Calculated properties

## Mg12PdIn3 (P4/mmm), neutral antisite Pd on the In sublattice (site 2 of 2), 32-site supercell, all Δμ = 0 relative to the elemental phases
r2SCAN results
formation enthalpy: -0.71 eV

## TiMo2Al2 (P4/mbm), neutral interstitial B atom, 30-site supercell, all Δμ = 0 relative to the elemental phases
r2SCAN results
formation enthalpy: 0.24 eV

## Al3NP2 (P3m1), neutral N vacancy (4-fold site), 36-site supercell, all Δμ = 0 relative to the elemental phases
PBEsol+D3 results
remark: doubtful: it includes the strain energy of another functional's geometry
formation enthalpy: 3.60 eV

## BaCu2Sb2 (P4/nmm), neutral Ba vacancy, 30-site supercell, all Δμ = 0 relative to the elemental phases
r²SCAN+SOC results
remark: doubtful: it includes the strain energy of another functional's geometry
formation enthalpy: 4.02 eV

## Cs4Cl3Br (Pm-3m), neutral Cl vacancy, 32-site supercell, all Δμ = 0 relative to the elemental phases
r²SCAN+rVV10 results
formation enthalpy: 4.79 eV

## CaHf4S8 (R-3m), neutral Hf vacancy (site 2 of 2), 26-site supercell, all Δμ = 0 relative to the elemental phases
SevenNet-l3i5 (machine-learned potential) results
formation enthalpy: 5.35 eV

## BaSnNb2O8 (P-1), neutral O vacancy (site 2 of 3), 36-site supercell, all Δμ = 0 relative to the elemental phases
BLYP results
remark: doubtful: it includes the strain energy of another functional's geometry
formation enthalpy: 5.70 eV

## Sc4GeCBi (P2_1/m), neutral C vacancy, 28-site supercell, all Δμ = 0 relative to the elemental phases
PBEsol results
formation enthalpy: 2.01 eV

## ZrTi2O6 (C2), neutral O vacancy (site 1 of 3), 36-atom cell, from the pure elements
HSE06 results
remark: doubtful: it includes the strain energy of another functional's geometry
formation enthalpy: 6.17 eV

## Li2CuAs (P-3m1), neutral Cu vacancy, 32-site supercell, all Δμ = 0 relative to the elemental phases
r2SCAN results
formation enthalpy: 0.21 eV

## ZrSe2Br2 (C2/m), neutral Se vacancy (site 2 of 2), 30-site supercell, all Δμ = 0 relative to the elemental phases
r²SCAN+D3(BJ) results
formation enthalpy: 0.39 eV

## In2Ga5PAs6 (R3m), neutral interstitial O atom, 42-site supercell, all Δμ = 0 relative to the elemental phases
r2SCAN results
formation enthalpy: -1.12 eV